{"compound": "diamond-cubic Ge", "system": "F_{Ge} defect", "method": "DFT-r2SCAN", "dNN(F–Ge) at q = 0 [angstrom]": 1.85, "fluorine displacement from the lattice site in the 0 charge state [angstrom]": 1.13, "dNN(F–Ge) at q = -1 [angstrom]": 2.03, "fluorine displacement from the lattice site in the -1 charge state [angstrom]": 1.36, "dNN(F–Ge) at q = -3 [angstrom]": 1.85, "fluorine displacement from the lattice site in the -3 charge state [angstrom]": 1.40}
{"compound": "α-quartz GeO2", "space_group": "P3121", "system": "F on O's site", "method": "DD-RSH-CAM", "dNN(F–Ge) at q = +1 [angstrom]": 1.83, "fluorine displacement from the lattice site in the +1 charge state [angstrom]": 0.18, "dNN(F–Ge) at q = -1 [angstrom]": 1.83, "fluorine displacement from the lattice site in the -1 charge state [angstrom]": 1.50}
{"compound": "rhombohedral GeTe", "system": "Fᵢ defect", "method": "DFT-HSE06", "dNN(F–Ge) at q = +1 [angstrom]": 1.90, "dNN(F–Ge) at q = -1 [angstrom]": 2.21}
{"compound": "ordered GeSe₀.₇₅S₀.₂₅", "space_group": "P-1, triclinic", "system": "F_{S} defect, ordered alloy", "method": "DFT-HSE06", "dNN(F–Ge) at q = +1 [angstrom]": 2.04, "fluorine displacement from the lattice site in the +1 charge state [angstrom]": 0.73, "dNN(F–Ge) at q = -1 [angstrom]": 1.85, "fluorine displacement from the lattice site in the -1 charge state [angstrom]": 0.74}